Simulation summary

When a (110) slab of RuFe (No. 123) (3.6 Å film) is calculated with MACE-MPA-0 (machine-learned potential), the surface energy is 2.1 J/m².
When the (11-20) surface of InGa2Al2Sb5 (R3m) (4.5 Å film) is calculated with DFT (PBE), the surface energy is 0.4 J/m².
When a (100) slab of FeTiB2 (No. 31) (9.1 Å film) is calculated with DFT (r2SCAN) (remark: not the ground state; doubtful: it includes the strain energy of another functional's geometry), the surface energy is 3.4 J/m².
When the (010) surface of Ti2NbCN2 (Imm2) (8.6 Å film) is calculated with MACE-MPA-0 (machine-learned potential), the surface energy is 1.5 J/m².
We ran DFT (PBEsol) on a (100) slab of MoVC (No. 119) (6.2 Å film) and found that its surface energy is 2.5 J/m².
When a (11-20) slab of NiRuGe4 (No. 166) (6.1 Å film) is calculated with PET-OMat-S (machine-learned potential), the surface energy is 0.9 J/m².
When a (11-20) slab of Al2Ga3P2As3 (No. 160) (6.0 Å film) is calculated with DFT (PBE), the surface energy is 0.7 J/m².
We ran DFT (PBE) on a (010) slab of TiO2-II (No. 60) (11.2 Å film) and found that its surface energy is 0.8 J/m². When TiO2 (rutile, P42/mnm) is measured, the mean surface energy is 2.2 J/m² (anhydrous surface).
We ran WC on a (110) slab of zinc-blende GaSb (No. 216) (8.6 Å film) (remark: doubtful: it includes the strain energy of another functional's geometry) and found that its surface energy is 0.5 J/m².
When the (110) surface of Au2PbP2 (Cmcm) (12.7 Å film) is calculated with DFT (r2SCAN), the surface energy is 0.4 J/m².
We ran revPBE on a (11-20) slab of WC-type ZrTe (15.2 Å film) (remark: doubtful: it includes the strain energy of another functional's geometry) and found that its surface energy is 0.9 J/m².
When a (010) slab of Ga3As2Sb (No. 44) (18.5 Å film) is calculated with revTPSS (remark: doubtful: it includes the strain energy of another functional's geometry), the surface energy is 0.6 J/m².
When the (11-20) surface of wurtzite CdS (P63mc) (10.5 Å film) is calculated with PW91 (remark: doubtful: it includes the strain energy of another functional's geometry), the surface energy is 0.3 J/m².
When a (010) slab of MoW2N3 (No. 8) (8.6 Å film) is calculated with r2SCAN+D3(BJ)-ATM (remark: doubtful: it includes the strain energy of another functional's geometry), the surface energy is 2.2 J/m².
When the (100) surface of OsRuAl4 (C2/m) (12.5 Å film) is calculated with WC (remark: doubtful: it includes the strain energy of another functional's geometry), the surface energy is 1.9 J/m².
We ran DFT (PBE) on a (001) slab of HfGeO4 (No. 88) (8.0 Å film) and found that its surface energy is 0.9 J/m².
When a (0001) slab of CrSi2-type TaGe2 (11.2 Å film) is calculated with PET-OMat-S (machine-learned potential), the surface energy is 1.5 J/m².
We ran CHGNet 0.3.0 (machine-learned potential) on a (111) slab of Au (No. 225) (16.8 Å film) and found that its surface energy is 0.4 J/m². Measurements on Au (Fm-3m) find a mean surface energy of 1.41 J/m² (at melting point, in vacuum, zero creep).
When the (001) surface of Ir2SbAsS2 (P21) (5.9 Å film) is calculated with PET-MAD-S 1.6 (machine-learned potential), the surface energy is 1.2 J/m².
We ran r2SCAN+D3(BJ) on a (100) slab of α-CdSO4 (13.0 Å film) and found that its surface energy is 0.6 J/m².
We ran DFT (r2SCAN) on a (110) slab of ZnCuAgPt (No. 25) (6.7 Å film) and found that its surface energy is 1.2 J/m².
When a (10-10) slab of AlV2C MAX phase (No. 194) (10.1 Å film) is calculated with DFT (r2SCAN) (remark: doubtful: it includes the strain energy of another functional's geometry), the surface energy is 3.3 J/m².
When the (100) surface of MnGaGe (P4/nmm) (7.9 Å film) is calculated with DFT (PBEsol) (remark: doubtful: it includes the strain energy of another functional's geometry), the surface energy is 1.4 J/m².
We ran DFT (PBE) on a (110) slab of Ti2ZrN3 (No. 139) (4.4 Å film) (remark: doubtful: it includes the strain energy of another functional's geometry) and found that its surface energy is 1.3 J/m².
We ran PET-MAD-S 1.6 (machine-learned potential) on a (001) slab of NbTa2C3 (No. 139) (20.2 Å film) and found that its surface energy is 1.4 J/m².
When a (11-20) slab of ZnGeAs2 (No. 160) (8.0 Å film) is calculated with PBE+D3(BJ) (remark: doubtful: it includes the strain energy of another functional's geometry), the surface energy is 0.7 J/m².
We ran PET-OMat-S (machine-learned potential) on a (010) slab of GaPd2 (No. 62) (8.2 Å film) and found that its surface energy is 1.3 J/m².
We ran DFT (PBE) on the (11-20) surface of ScCuTe2 (P3m1) (4.2 Å film) and found that its surface energy is 0.3 J/m².
When the (010) surface of Sr3Fe2O5 (Immm) (5.7 Å film) is calculated with SevenNet-0 (machine-learned potential), the surface energy is 0.9 J/m².
When a (111) slab of α′-InAg3 (No. 221) (7.3 Å film) is calculated with r2SCAN+SOC (remark: doubtful: it includes the strain energy of another functional's geometry), the surface energy is 0.8 J/m².
When a (0001) slab of D019 Co3Nb (4.1 Å film) is calculated with DFT (PBEsol) (remark: doubtful: it includes the strain energy of another functional's geometry), the surface energy is 2.9 J/m².
When a (110) slab of zinc-blende BP (11.2 Å film) is calculated with revPBE (remark: doubtful: it includes the strain energy of another functional's geometry), the surface energy is 1.8 J/m².